{"formula": "TiN(001)/a-Al2O3/TiN(001) (+5.2 O/nm²)", "case": "O atom (bonded to 1 H at 1.00 Å and 3 Al at 1.91 to 2.09 Å; bonded to the added H; 3.5 Å into the amorphous Al2O3 from the electrode's outer plane) at interstitial H (2.5 Å into the amorphous Al2O3 from the electrode's outer plane) in a stack", "xc": "PBEsol ΔSCF on r2SCAN geometries", "remark": "atoms' shifts narrowly missed their lab check; one small model of the interface; the stack has a lower, rebuilt form", "defect-induced shift in the O 1s binding energy of the same atom [eV]": 2.13, "initial-state component of the O 1s CLS vs. the same atom in the defect-free cell [eV]": 1.94, "final-state component of the O 1s CLS vs. the same atom in the defect-free cell [eV]": 0.19}
{"formula": "reaction MoI4(g) → Mo(s) + 4 I(g)", "xc": "ωB97M(2) with measured sublimation enthalpies", "remark": "the same calculation in ωB97M-V missed its lab check", "298 K reaction enthalpy [eV]": 4.85}
{"formula": "HCHO on Al-terminated Al3Ti(110)", "xc": "detailed balance with unit sticking on RPBE//rev-vdW-DF2", "remark": "the same calculation in rev-vdW-DF2 missed its lab check on binding energies", "log10(kd/s⁻¹) for desorption at 200 °C": 9.5, "log10(kd/s⁻¹) for desorption at 300 °C": 10.8, "log10(kd/s⁻¹) for desorption at 400 °C": 11.7}
{"formula": "corundum (Al2O3)", "case": "Al-site Ir (IrAl), net spin 2 μB at charge -2 and 1 μB at charge -3", "xc": "DD-r2SCAN", "remark": "one charge is never the lowest (negative U); the spin is unsure; one vibration describes it poorly; from an extrapolated curve; such values missed their lab check", "S (q = -3, from the q = -2 geometry)": 88}